At the ωB97M(2)//PBE0-D3(BJ) level, the gas-phase reaction ZnH(iBu) → ZnH + iBu (remark: the same calculation in ωB97M-V missed its lab check) shows a bond dissociation enthalpy at 298 K of 299.3 kJ/mol.
According to CCSD(T)//PBE0-D3(BJ), the gas-phase reaction YHCl2 → YCl2 + H (remark: not checked against measurements) has a bond dissociation enthalpy at 298 K of 298.0 kJ/mol.